DFT results

With PBE+D3(BJ), we obtain for monoclinic MoReS₂Se₂ (Pm, monoclinic) a mean distance from the Re site to its 6 nearest neighbours of 2.474 Å.